Computed values

Heusler NbCo2Al in Fm-3m / DFT-PBEsol / net spin moment 0.50 μB/atom; vs experimental value: saturation moment per atom = 0.338 μB (at 4.2 or 5 K)
Hf2TiVO8 in #44 / DFT-PBEsol / net spin moment 0.08 μB/atom